DFT results

Task: estimate the PET-MAD-S 1.6+D3(BJ) (machine-learned potential) result for a neutral Vac_{In} center in GaInTe3 (P1) (30-atom supercell, elemental reference states).
Answer: defect formation energy 2.00 eV

Task: estimate the DFT (LDA) result for a neutral Al_{As} center (site 3 of 5) in ordered In0.4Al0.6As (Cm) (30-atom supercell, elemental reference states) (remark: doubtful: it includes the strain energy of another functional's geometry).
Answer: defect formation energy 3.19 eV

Q: What does PET-OMAD-S (machine-learned potential) give for a neutral C_{i} center in Zr5N5O2 (C2/m) (36-atom supercell, elemental reference states)?
A: The defect formation energy is 2.73 eV.

Task: estimate the optB88-vdW result for a neutral Sc_{Zr} center in Bi2FeZr3Sc3 (P-62m) (27-atom supercell, elemental reference states) (remark: doubtful: it includes the strain energy of another functional's geometry).
Answer: defect formation energy -0.48 eV